Computed values

r2SCAN+D3(BJ) predicts that Mg2Cd3SeSTe3 (space group C2221) (remark: doubtful: it includes the strain energy of another functional's geometry) has a formation energy referenced to the I-4m2 phases of Mg<sub>2</sub>Cd<sub>3</sub>Se<sub>2</sub>Te<sub>3</sub> and Mg<sub>2</sub>Cd<sub>3</sub>S<sub>2</sub>Te<sub>3</sub> of 0.328 meV per atom.
DFT-HSE06 predicts that ordered Mg<sub>0.4</sub>Cd<sub>0.6</sub>Se<sub>0.1</sub>S<sub>0.3</sub>Te<sub>0.6</sub> (space group C2) has a formation energy referenced to the I-4m2 phases of Mg<sub>2</sub>Cd<sub>3</sub>Se<sub>2</sub>Te<sub>3</sub> and Mg<sub>2</sub>Cd<sub>3</sub>S<sub>2</sub>Te<sub>3</sub> of 0.523 meV per atom.